[HSE06] AlNbO4 [F-43m, No. 216], neutral niobium vacancy defect, 24-atom cell: net magnetic moment of the simulation cell (spin only) = 5 μ_B
[r2SCAN+rVV10] α-NiMoO4 [C2/m], W substituting for Mo (site 1 of 2), 12.5% W: net magnetic moment of the simulation cell (spin only) = 16 μ_B, largest on-site spin moment = 1.657 μ_B
[r2SCAN+D3(BJ)-ATM] Rb2K2OBr2 [I4/mmm], neutral K interstitial, 35-atom cell (remark: doubtful): net magnetic moment of the simulation cell (spin only) = 0.001 μ_B, largest on-site spin moment = 0.000 μ_B
[TASK] CsAcS2 [R-3m], P substituting for S, 1 in 14: net magnetic moment of the simulation cell (spin only) = 0.992 μ_B, largest on-site spin moment = 0.353 μ_B
[HLE17] β-CCuNS [P63mc, No. 186], substitutional tantalum impurity at the copper site, 1 in 8: net magnetic moment of the simulation cell (spin only) = 2.001 μ_B
[PBEsol] stannite CdCu2SiTe4 [I-42m, No. 121], substitutional cobalt impurity at the copper site, 1 in 8: net magnetic moment of the simulation cell (spin only) = 2 μ_B, largest on-site spin moment = 1.482 μ_B
[r²SCAN] monoclinic LaO4P, neutral lanthanum vacancy defect, 24-atom cell: net magnetic moment of the simulation cell (spin only) = 3 μ_B, largest on-site spin moment = 0.425 μ_B
[LDA+SOC] H6IrNaPb [F-43m, No. 216], substitutional nickel impurity at the iridium site, 1 in 4 (remark: doubtful): net magnetic moment of the simulation cell (spin only) = 0.041 μ_B, largest on-site spin moment = 0.008 μ_B
[r²SCAN] CuH2K [C2/m, No. 12], neutral hydrogen vacancy defect (site 1 of 2), 32-atom cell: net magnetic moment of the simulation cell (spin only) = 1 μ_B, largest on-site spin moment = 0.027 μ_B
[PBEsol] ilmenite-type O3SnZn [R-3, No. 148], substitutional sodium impurity at the zinc site, 1 in 8: net magnetic moment of the simulation cell (spin only) = 1 μ_B, largest on-site spin moment = 0.044 μ_B
[HSE06] CrCuAl2 [P4/mmm], Mn substituting for Cr, 1 in 8 (remark: doubtful): net magnetic moment of the simulation cell (spin only) = 26.47 μ_B
[PBEsol] CoNa2O4Sn [P2/m, No. 10], substitutional nitrogen impurity at the oxygen site (3-fold site), 1 in 16: net magnetic moment of the simulation cell (spin only) = 9 μ_B, largest on-site spin moment = 2.507 μ_B
[r2SCAN+rVV10] pyrite-type O2Pb, substitutional indium impurity at the lead site, 1 in 8: net magnetic moment of the simulation cell (spin only) = 1.031 μ_B, largest on-site spin moment = 0.106 μ_B
[HSE06] K3NiO2 [P41212, No. 92], substitutional silver impurity at the nickel site, 1 in 4 (remark: doubtful: two programs disagree under PBEsol): net magnetic moment of the simulation cell (spin only) = 3 μ_B
[PBEsol] MgS4Se4Zn7 [P3m1, No. 156], substitutional iodine impurity at the selenium site (site 3 of 4), 25% I (remark: doubtful): net magnetic moment of the simulation cell (spin only) = 0.469 μ_B, largest on-site spin moment = 0.103 μ_B
[r²SCAN] InNi3 [P63/mmc, No. 194], substitutional arsenic impurity at the nickel site, 1 in 18 (remark: doubtful): net magnetic moment of the simulation cell (spin only) = 0.000 μ_B
[rVV10] Cl3LiZn [C2/m, No. 12], neutral zinc vacancy defect, 30-atom cell: net magnetic moment of the simulation cell (spin only) = 2 μ_B, largest on-site spin moment = 0.834 μ_B
[PBEsol] Ba5Ta4O15 [P-3m1], Sn substituting for Ta (3-fold site), 1 in 4: net magnetic moment of the simulation cell (spin only) = 1 μ_B, largest on-site spin moment = 0.312 μ_B
[TM] WMo2Se2Te4 [P-6m2], P substituting for Te (site 2 of 2), 1 in 16 (remark: doubtful): net magnetic moment of the simulation cell (spin only) = 0.121 μ_B, largest on-site spin moment = 0.017 μ_B
[WC] Ga2O7Si2 [C2/m, No. 12], substitutional zinc impurity at the gallium site, 1 in 8: net magnetic moment of the simulation cell (spin only) = 0.991 μ_B, largest on-site spin moment = 0.106 μ_B
[r2SCAN+D3(BJ)] Al2As3Ga3N2 [Cm, No. 8], neutral arsenic interstitial, 40-atom cell: net magnetic moment of the simulation cell (spin only) = 0.998 μ_B, largest on-site spin moment = 0.135 μ_B
[LDA] AlGa3N4 [P3m1, No. 156], substitutional carbon impurity at the nitrogen site (site 8 of 8), 12.5% C (remark: doubtful): net magnetic moment of the simulation cell (spin only) = 0.173 μ_B, largest on-site spin moment = 0.052 μ_B
[MS1] Ba6ZrS8 [Fm-3m], neutral S vacancy (5-fold site), 30-atom cell (remark: doubtful): net magnetic moment of the simulation cell (spin only) = 0.444 μ_B, largest on-site spin moment = 0.127 μ_B
[PBEsol] Ba2O6SnTi [Fm-3m, No. 225], substitutional phosphorus impurity at the oxygen site, 4.17% P: net magnetic moment of the simulation cell (spin only) = 1 μ_B, largest on-site spin moment = 0.309 μ_B
[r²SCAN] double perovskite GeLa2MgO6, substitutional aluminum impurity at the germanium site, 1 in 4: net magnetic moment of the simulation cell (spin only) = 1 μ_B, largest on-site spin moment = 0.066 μ_B
[r²SCAN] O4PbW [P213, No. 198], substitutional vanadium impurity at the tungsten site, 1 in 4: net magnetic moment of the simulation cell (spin only) = 0.999 μ_B, largest on-site spin moment = 0.349 μ_B
[PBEsol] BaThP2O8 [C2/c], Sn substituting for P, 1 in 8: net magnetic moment of the simulation cell (spin only) = 1 μ_B, largest on-site spin moment = 0.536 μ_B
[PBEsol+SOC] zinc-blende GaSb [F-43m], Ta substituting for Ga, 12.5% Ta (remark: doubtful: the moment doesn't fit the electron count, so bands are partly filled on this k-mesh): net magnetic moment of the simulation cell (spin only) = 1.627 μ_B, largest on-site spin moment = 0.840 μ_B, largest absolute orbital contribution to an atom's magnetic moment = 0.194 μ_B
[HSE06] Cr5Te6Se2 [C2/m], V substituting for Cr (next to 1 Cr, 1 Se and 5 Te), 1 in 10: net magnetic moment of the simulation cell (spin only) = 27.86 μ_B, largest on-site spin moment = 3.433 μ_B
[r²SCAN] 6H-SZn, substitutional silicon impurity at the sulfur site (site 1 of 3), 1 in 24 (remark: doubtful: the moment doesn't fit the electron count, so bands are partly filled on this k-mesh): net magnetic moment of the simulation cell (spin only) = 0.875 μ_B, largest on-site spin moment = 0.229 μ_B
[LDA] CsPS3 [Immm], As substituting for S (5-fold site), 1 in 18: net magnetic moment of the simulation cell (spin only) = 1 μ_B, largest on-site spin moment = 0.804 μ_B
[r2SCAN+D3(BJ)] As4BGa4Sb [R3m, No. 160], neutral arsenic vacancy defect (site 1 of 4), 40-atom cell (remark: doubtful: the moment doesn't fit the electron count, so bands are partly filled on this k-mesh): net magnetic moment of the simulation cell (spin only) = 0.629 μ_B, largest on-site spin moment = 0.062 μ_B